Calculations on an isolated pair of neutral Mn and Te atoms (lowest electronic state found, head-on collision, by centre-of-mass energy) with scalar-relativistic MP2 (remark: not checked against measurements; less sure, as one determinant describes the pair poorly) yield a distance of closest approach (at 30 eV) of 1.403 Å. Calculations on an In atom (bonded to 6 O; 3.95 Å from the defect) at an O vacancy holding one H (charge +1; as H on metal; the missing O was bonded to 3 In; nearest metals In at 2.1 Å, In at 2.3 Å, In at 3.1 Å, In at 3.7 Å and In at 3.9 Å) in amorphous form of In2O3 with HSE06 on r2SCAN geometries (remark: such values missed their lab check, which had only other elements; a learned potential made the glass; includes a lasting rearrangement of the glass) yield a quadrupole coupling C_Q of ¹¹⁵In of -344 MHz. Calculations on La- and F-doped o-ZrO2 (Pca2₁), La on 6.25% of cation sites and F on 3.12% of anion sites (stress-free, one quasi-random Zr30La2O62F2 cell) with r2SCAN+rVV10 yield an effective coordination number of F of 2.8 and a mean bond length of F of 2.220 Å. With r2SCAN+rVV10, we obtain for an N atom (bonded to 2 C, and to Cu of the surface) of intact adsorbed pyridine on pristine Cu(111) (coverage 1.14 per nm²) a bond length N-C of 1.34 Å, a bond length N-Cu (to the surface) of 2.06 Å and a height above the adsorbate-free surface's top heavy atom of 2.2 Å. Calculations on an O atom (neighbours Ga at 1.83 Å (which has 4 O), Zn at 1.97 Å (5 O), Ga at 2.00 Å (4 O); 2.43 Å from the defect) at interstitial H (charge -1; as H on metal; nearest metals Ga at 1.6 Å, Ga at 2.6 Å, In at 2.7 Å, Zn at 2.9 Å and Ga at 3.0 Å) in amorphous form of InGaZnO4 with HSE06 ΔSCF on r2SCAN geometries (remark: not checked against measurements; a learned potential made the glass; usually not the lowest form at this charge; without the cell's charged background, about 0.2 eV higher per unit of positive charge) yield a core-level O 1s binding-energy shift (relative to its element's mean in the defect-free film) of -0.65 eV. Calculations on the reaction of Ru(acac)2* with O* to form Ru(CH3C(O)CHC(CH2)O)(acac)* and OH* on the Ru(10-11) surface (acac: acetylacetonate) with rev-vdW-DF2 (remark: this method missed its lab check) yield an activation barrier from the separately adsorbed reactants of 1.12 eV. With PBEsol at r2SCAN's lattice, we obtain for substitutional aluminum on the silicon site in zircon-type hafnium silicate (charge -1, D2d symmetry, local vibrational mode: the only one, 2-fold degenerate, in a phonon gap) (remark: its lab check passed, but had no case like this) a harmonic wavenumber of 818 cm-1. Calculations on the reaction F(g) → F(surface) on Mo(110) surface carrying 7.2 adsorbed fluorine atoms per nm², with no termination before adsorption (0.84 nm² cell) with RPBE//r2SCAN+rVV10 (remark: r2SCAN+rVV10 missed its lab check) yield a mean reaction energy (from zero up to this coverage) of -4.67 eV.